Relaxed structures from a DFT study of hexafluorobutadiene adsorbed on chlorinated monoclinic HfO2(-111), with 2.3 terminal Cl and 6.9 bridging Cl per nm²

They can include metastable forms and reference structures, such as a clean host or a free molecule. Learned potentials proposed many of the starting structures, and made any amorphous part.

A slab (C4Cl24F6Hf36O60), relaxed in r2SCAN+rVV10 with the first 42 atoms held:
130
Lattice="11.8704 0 0 -4.9449 11.0328 0 0 0 32" pbc="T T F"
Cl 4.511 2.11 5
Cl -1.092 5.788 5.001
Cl 5.171 9.465 5
Cl -0.351 2.509 5.469
Cl 5.913 6.187 5.468
Cl 0.31 9.863 5.469
Cl 7.944 3.608 5.684
Cl 2.34 7.286 5.684
Cl -3.265 10.963 5.684
Cl 7.888 0.628 5.99
Cl 2.283 4.305 5.99
Cl -3.322 7.982 5.99
O 10.39 0.469 7.192
Hf 9.594 2.335 7.177
O 4.785 4.146 7.191
Hf 3.989 6.012 7.177
O -0.821 7.824 7.192
Hf -1.616 9.69 7.177
Hf 3.752 2.41 7.281
Hf -1.853 6.087 7.281
Hf 4.412 9.765 7.281
O 4.139 0.48 7.472
O -1.466 4.158 7.473
O 4.799 7.835 7.473
Hf 6.124 0.074 7.667
Hf 0.519 3.752 7.667
Hf 6.784 7.429 7.666
O 1.78 2.051 7.759
O 8.045 5.729 7.76
O 2.44 9.406 7.759
Hf 0.452 0.42 7.875
Hf 6.717 4.098 7.874
Hf 1.112 7.775 7.874
O 5.896 2.092 8.122
O 0.29 5.77 8.122
O 6.556 9.447 8.122
O -0.585 2.196 8.509
O 5.681 5.873 8.509
O 0.076 9.551 8.509
O 8.383 2.891 8.671
O 2.777 6.569 8.671
O -2.828 10.246 8.671
O 3.76 2.921 9.389
O -1.846 6.598 9.389
O 4.42 10.276 9.387
O 6.624 0.191 9.747
O 1.02 3.867 9.747
O 7.283 7.545 9.748
O 0.23 0.289 9.986
O 6.495 3.967 9.985
O 0.889 7.644 9.986
Hf 5.439 2.032 10.282
Hf -0.167 5.711 10.284
Hf 6.099 9.387 10.284
O 4.192 0.41 10.45
O -1.412 4.087 10.451
O 4.851 7.764 10.451
Hf -0.272 2.315 10.622
Hf 5.992 5.993 10.623
Hf 0.387 9.671 10.623
Hf 8.528 3.478 10.666
Hf 2.922 7.154 10.667
Hf -2.682 10.832 10.668
O 9.673 1.692 10.829
O 4.066 5.368 10.829
O -1.538 9.047 10.828
Hf 8.43 0.061 10.98
Hf 2.823 3.738 10.982
Hf -2.781 7.418 10.982
O 1.755 1.819 11.298
O 8.02 5.498 11.296
O 2.414 9.175 11.294
O 7.239 1.91 11.515
O 1.633 5.584 11.518
O -3.972 9.264 11.515
O 4.498 2.842 11.884
O -1.109 6.521 11.884
O 5.156 10.198 11.883
O -0.119 2.907 12.642
O 6.142 6.583 12.643
O 0.534 10.261 12.644
O 8.847 3.588 12.749
O 3.239 7.262 12.751
O -2.364 10.941 12.751
O 7.976 0.002 13.142
O 2.373 3.676 13.147
O -3.235 7.357 13.147
Hf 1.549 1.674 13.416
Hf 7.813 5.358 13.412
Hf 2.206 9.033 13.41
O 0.204 0.059 13.502
O 6.475 3.738 13.503
O 0.868 7.411 13.507
Hf 7.734 2.023 13.566
Hf 2.127 5.699 13.572
Hf -3.48 9.379 13.573
O 9.718 1.625 13.807
O 4.112 5.298 13.809
O -1.494 8.978 13.809
Hf 4.503 3.368 13.984
Hf -1.104 7.048 13.993
Hf 5.157 10.725 13.991
O 3.466 1.627 14.122
Hf -1.35 3.445 14.132
O -2.14 5.307 14.114
Hf 4.91 7.121 14.137
O 4.122 8.984 14.112
Hf -0.692 10.795 14.146
Cl 5.991 1.473 15.261
Cl 0.381 5.144 15.268
Cl 6.638 8.823 15.265
Cl 0.308 2.167 15.609
Cl 6.577 5.843 15.608
Cl 0.988 9.524 15.599
Cl 8.592 3.267 15.805
Cl 2.989 6.934 15.813
Cl -2.647 10.612 15.792
Cl 3.783 3.67 16.287
Cl -1.818 7.348 16.289
Cl 4.42 11.028 16.284
F 4.587 0.217 17.815
F 6.7 3.562 18.401
C 5.045 1.193 18.638
C 7.197 2.388 18.714
C 6.469 1.273 18.799
F 2.856 1.918 18.954
F 8.477 2.445 18.974
F 7.106 0.119 19.082
C 4.137 1.99 19.2
F 4.428 2.952 20.04

A slab (C4Cl24F6Hf36O60), relaxed in r2SCAN+rVV10 with the first 42 atoms held:
130
Lattice="11.8704 0 0 -4.9449 11.0328 0 0 0 32" pbc="T T F"
Cl 4.511 2.11 5
Cl -1.092 5.788 5.001
Cl 5.171 9.465 5
Cl -0.351 2.509 5.469
Cl 5.913 6.187 5.468
Cl 0.31 9.863 5.469
Cl 7.944 3.608 5.684
Cl 2.34 7.286 5.684
Cl -3.265 10.963 5.684
Cl 7.888 0.628 5.99
Cl 2.283 4.305 5.99
Cl -3.322 7.982 5.99
O 10.39 0.469 7.192
Hf 9.594 2.335 7.177
O 4.785 4.146 7.191
Hf 3.989 6.012 7.177
O -0.821 7.824 7.192
Hf -1.616 9.69 7.177
Hf 3.752 2.41 7.281
Hf -1.853 6.087 7.281
Hf 4.412 9.765 7.281
O 4.139 0.48 7.472
O -1.466 4.158 7.473
O 4.799 7.835 7.473
Hf 6.124 0.074 7.667
Hf 0.519 3.752 7.667
Hf 6.784 7.429 7.666
O 1.78 2.051 7.759
O 8.045 5.729 7.76
O 2.44 9.406 7.759
Hf 0.452 0.42 7.875
Hf 6.717 4.098 7.874
Hf 1.112 7.775 7.874
O 5.896 2.092 8.122
O 0.29 5.77 8.122
O 6.556 9.447 8.122
O -0.585 2.196 8.509
O 5.681 5.873 8.509
O 0.076 9.551 8.509
O 8.383 2.891 8.671
O 2.777 6.569 8.671
O -2.828 10.246 8.671
O 3.76 2.921 9.389
O -1.845 6.599 9.388
O 4.42 10.276 9.389
O 6.624 0.19 9.748
O 1.019 3.868 9.747
O 7.284 7.546 9.748
O 0.23 0.289 9.985
O 6.494 3.966 9.986
O 0.889 7.644 9.986
Hf 5.439 2.032 10.284
Hf -0.167 5.71 10.284
Hf 6.098 9.387 10.284
O 4.193 0.409 10.45
O -1.414 4.087 10.451
O 4.851 7.764 10.45
Hf -0.273 2.315 10.622
Hf 5.991 5.993 10.623
Hf 0.388 9.671 10.623
Hf 8.528 3.476 10.666
Hf 2.922 7.154 10.668
Hf -2.682 10.833 10.666
O 9.672 1.69 10.828
O 4.066 5.369 10.829
O -1.538 9.047 10.829
Hf 8.43 0.06 10.983
Hf 2.824 3.739 10.981
Hf -2.781 7.418 10.979
O 1.755 1.82 11.295
O 8.019 5.497 11.293
O 2.414 9.175 11.297
O 7.238 1.907 11.517
O 1.633 5.586 11.516
O -3.971 9.266 11.514
O 4.497 2.842 11.885
O -1.109 6.521 11.883
O 5.157 10.196 11.884
O -0.122 2.906 12.641
O 6.139 6.582 12.643
O 0.536 10.26 12.644
O 8.844 3.584 12.749
O 3.24 7.263 12.751
O -2.362 10.943 12.751
O 7.976 -0.001 13.147
O 2.371 3.679 13.147
O -3.235 7.357 13.141
Hf 1.548 1.678 13.412
Hf 7.812 5.355 13.406
Hf 2.206 9.032 13.414
O 0.209 0.061 13.505
O 6.474 3.734 13.508
O 0.865 7.413 13.504
Hf 7.733 2.02 13.572
Hf 2.126 5.7 13.573
Hf -3.478 9.379 13.567
O 9.718 1.622 13.805
O 4.112 5.298 13.811
O -1.494 8.977 13.812
Hf 4.502 3.369 13.988
Hf -1.108 7.046 13.989
Hf 5.161 10.723 13.994
O 3.463 1.63 14.121
Hf -1.354 3.443 14.135
O -2.143 5.306 14.109
Hf 4.909 7.122 14.142
O 4.121 8.983 14.121
Hf -0.694 10.798 14.14
Cl 5.988 1.466 15.268
Cl 0.374 5.146 15.266
Cl 6.651 8.823 15.252
Cl 0.316 2.169 15.605
Cl 6.583 5.845 15.598
Cl 0.97 9.52 15.609
Cl 8.594 3.259 15.811
Cl 2.968 6.926 15.8
Cl -2.62 10.611 15.814
Cl 3.798 3.667 16.295
Cl -1.843 7.333 16.286
Cl 4.451 11.023 16.287
F 5.201 7.98 17.808
F 6.877 4.396 18.423
F 7.742 8.55 18.445
C 5.902 7.132 18.601
C 5.703 4.695 18.927
C 7.15 7.481 18.914
C 5.218 5.935 19.001
F 5.078 3.641 19.379
F 3.973 6.097 19.492
F 7.93 6.786 19.703

A slab (C4Cl24F6Hf36O60), relaxed in r2SCAN+rVV10 with the first 42 atoms held:
130
Lattice="11.8704 0 0 -4.9449 11.0328 0 0 0 32" pbc="T T F"
Cl 4.511 2.11 5
Cl -1.092 5.788 5.001
Cl 5.171 9.465 5
Cl -0.351 2.509 5.469
Cl 5.913 6.187 5.468
Cl 0.31 9.863 5.469
Cl 7.944 3.608 5.684
Cl 2.34 7.286 5.684
Cl -3.265 10.963 5.684
Cl 7.888 0.628 5.99
Cl 2.283 4.305 5.99
Cl -3.322 7.982 5.99
O 10.39 0.469 7.192
Hf 9.594 2.335 7.177
O 4.785 4.146 7.191
Hf 3.989 6.012 7.177
O -0.821 7.824 7.192
Hf -1.616 9.69 7.177
Hf 3.752 2.41 7.281
Hf -1.853 6.087 7.281
Hf 4.412 9.765 7.281
O 4.139 0.48 7.472
O -1.466 4.158 7.473
O 4.799 7.835 7.473
Hf 6.124 0.074 7.667
Hf 0.519 3.752 7.667
Hf 6.784 7.429 7.666
O 1.78 2.051 7.759
O 8.045 5.729 7.76
O 2.44 9.406 7.759
Hf 0.452 0.42 7.875
Hf 6.717 4.098 7.874
Hf 1.112 7.775 7.874
O 5.896 2.092 8.122
O 0.29 5.77 8.122
O 6.556 9.447 8.122
O -0.585 2.196 8.509
O 5.681 5.873 8.509
O 0.076 9.551 8.509
O 8.383 2.891 8.671
O 2.777 6.569 8.671
O -2.828 10.246 8.671
O 3.76 2.921 9.389
O -1.846 6.599 9.39
O 4.42 10.277 9.387
O 6.624 0.191 9.748
O 1.019 3.868 9.748
O 7.284 7.545 9.747
O 0.229 0.289 9.986
O 6.495 3.967 9.985
O 0.889 7.644 9.986
Hf 5.438 2.033 10.284
Hf -0.167 5.71 10.285
Hf 6.099 9.387 10.283
O 4.191 0.409 10.45
O -1.413 4.087 10.451
O 4.851 7.765 10.451
Hf -0.272 2.316 10.624
Hf 5.993 5.993 10.622
Hf 0.386 9.671 10.622
Hf 8.528 3.479 10.667
Hf 2.922 7.154 10.666
Hf -2.683 10.833 10.667
O 9.672 1.692 10.829
O 4.067 5.369 10.828
O -1.538 9.046 10.829
Hf 8.429 0.063 10.979
Hf 2.825 3.738 10.983
Hf -2.781 7.417 10.982
O 1.754 1.82 11.297
O 8.02 5.498 11.296
O 2.414 9.175 11.294
O 7.239 1.911 11.516
O 1.633 5.585 11.518
O -3.972 9.264 11.515
O 4.497 2.842 11.884
O -1.109 6.519 11.887
O 5.155 10.198 11.883
O -0.123 2.906 12.645
O 6.143 6.585 12.642
O 0.534 10.259 12.643
O 3.239 7.263 12.75
O -2.365 10.941 12.75
O 8.848 3.59 12.752
O 7.975 0.002 13.141
O 2.371 3.677 13.147
O -3.234 7.358 13.149
Hf 1.546 1.677 13.415
Hf 7.813 5.357 13.414
Hf 2.207 9.033 13.407
O 0.204 0.059 13.5
O 6.474 3.739 13.507
O 0.868 7.412 13.509
Hf 7.733 2.025 13.57
Hf 2.128 5.698 13.571
Hf -3.48 9.38 13.571
O 9.716 1.624 13.809
O 4.113 5.3 13.805
O -1.494 8.978 13.812
Hf 4.501 3.369 13.995
Hf -1.104 7.048 13.994
Hf 5.157 10.725 13.985
O 3.463 1.629 14.118
Hf -1.355 3.446 14.139
O -2.144 5.311 14.128
Hf 4.911 7.121 14.135
O 4.121 8.984 14.111
Hf -0.694 10.8 14.14
Cl 5.991 1.467 15.257
Cl 0.384 5.141 15.266
Cl 6.638 8.827 15.265
Cl 0.305 2.163 15.609
Cl 6.58 5.849 15.607
Cl 0.976 9.521 15.601
Cl 8.59 3.257 15.813
Cl 2.989 6.935 15.812
Cl -2.644 10.613 15.792
Cl 3.786 3.667 16.286
Cl -1.785 7.356 16.306
Cl 4.414 11.018 16.281
F 4.539 0.581 17.837
F 2.027 8.519 18.546
C 0.109 10.687 18.682
F -2.003 9.723 18.902
C 2.372 9.738 18.892
C 1.521 10.764 18.928
F 6.953 0.95 19.24
C -0.734 9.794 19.206
F 3.631 9.816 19.23
F -0.379 8.878 20.071

A slab (C4Cl24F6Hf36O60), relaxed in r2SCAN+rVV10 with the first 42 atoms held:
130
Lattice="11.8704 0 0 -4.9449 11.0328 0 0 0 32" pbc="T T F"
Cl 4.511 2.11 5
Cl -1.092 5.788 5.001
Cl 5.171 9.465 5
Cl -0.351 2.509 5.469
Cl 5.913 6.187 5.468
Cl 0.31 9.863 5.469
Cl 7.944 3.608 5.684
Cl 2.34 7.286 5.684
Cl -3.265 10.963 5.684
Cl 7.888 0.628 5.99
Cl 2.283 4.305 5.99
Cl -3.322 7.982 5.99
O 10.39 0.469 7.192
Hf 9.594 2.335 7.177
O 4.785 4.146 7.191
Hf 3.989 6.012 7.177
O -0.821 7.824 7.192
Hf -1.616 9.69 7.177
Hf 3.752 2.41 7.281
Hf -1.853 6.087 7.281
Hf 4.412 9.765 7.281
O 4.139 0.48 7.472
O -1.466 4.158 7.473
O 4.799 7.835 7.473
Hf 6.124 0.074 7.667
Hf 0.519 3.752 7.667
Hf 6.784 7.429 7.666
O 1.78 2.051 7.759
O 8.045 5.729 7.76
O 2.44 9.406 7.759
Hf 0.452 0.42 7.875
Hf 6.717 4.098 7.874
Hf 1.112 7.775 7.874
O 5.896 2.092 8.122
O 0.29 5.77 8.122
O 6.556 9.447 8.122
O -0.585 2.196 8.509
O 5.681 5.873 8.509
O 0.076 9.551 8.509
O 8.383 2.891 8.671
O 2.777 6.569 8.671
O -2.828 10.246 8.671
O 3.76 2.921 9.389
O -1.845 6.599 9.388
O 4.42 10.276 9.389
O 6.624 0.19 9.748
O 1.019 3.867 9.747
O 7.284 7.546 9.747
O 0.23 0.289 9.986
O 6.494 3.965 9.985
O 0.89 7.645 9.986
Hf 5.439 2.032 10.284
Hf -0.167 5.71 10.284
Hf 6.098 9.387 10.284
O 4.851 7.765 10.45
O 4.192 0.409 10.452
O -1.413 4.087 10.451
Hf -0.272 2.315 10.622
Hf 5.992 5.993 10.62
Hf 0.388 9.671 10.623
Hf 8.528 3.475 10.666
Hf 2.922 7.155 10.667
Hf -2.682 10.832 10.668
O 9.673 1.691 10.827
O 4.066 5.369 10.828
O -1.538 9.047 10.829
Hf 8.43 0.06 10.983
Hf 2.824 3.739 10.982
Hf -2.781 7.419 10.98
O 1.756 1.819 11.296
O 8.021 5.497 11.29
O 2.414 9.175 11.297
O 7.239 1.906 11.517
O 1.632 5.585 11.516
O -3.971 9.265 11.518
O 4.497 2.842 11.886
O -1.109 6.522 11.883
O 5.158 10.199 11.884
O -0.121 2.904 12.641
O 6.141 6.583 12.638
O 0.536 10.26 12.645
O 8.844 3.582 12.748
O 3.239 7.262 12.749
O -2.364 10.943 12.753
O 7.974 0 13.147
O 2.371 3.678 13.149
O -3.235 7.356 13.143
Hf 1.549 1.677 13.413
Hf 7.814 5.354 13.402
Hf 2.206 9.031 13.414
O 0.209 0.059 13.51
O 6.474 3.732 13.506
O 0.865 7.413 13.505
Hf 7.732 2.02 13.571
Hf 2.125 5.701 13.572
Hf -3.479 9.377 13.574
O 9.717 1.622 13.807
O 4.111 5.3 13.811
O -1.495 8.978 13.812
Hf 4.502 3.37 13.993
Hf -1.108 7.047 13.992
Hf 5.161 10.724 13.995
O 3.463 1.631 14.125
Hf -1.352 3.443 14.134
O -2.141 5.304 14.105
Hf 4.912 7.122 14.134
O 4.125 8.984 14.11
Hf -0.694 10.799 14.14
Cl 5.988 1.47 15.272
Cl 0.376 5.148 15.268
Cl 6.645 8.819 15.267
Cl 0.316 2.169 15.606
Cl 6.585 5.839 15.586
Cl 0.968 9.521 15.609
Cl 8.602 3.258 15.813
Cl 2.972 6.942 15.794
Cl -2.62 10.612 15.814
Cl 3.799 3.678 16.301
Cl -1.853 7.329 16.284
Cl 4.438 11.018 16.286
F 5.332 7.566 18.008
F 6.724 3.827 18.334
C 5.538 6.438 18.73
C 7.417 4.848 18.78
F 3.234 6.098 18.867
C 6.908 6.068 18.954
F 8.653 4.522 19.061
C 4.466 5.767 19.154
F 7.733 7.048 19.371
F 4.528 4.69 19.896
